monoclinic ordered NbS1.5Se0.5 (space group Pm)
functional: HSE06+D3(BJ)
density of states within about 0.2 eV of the Fermi energy: 0.446 states/eV per atom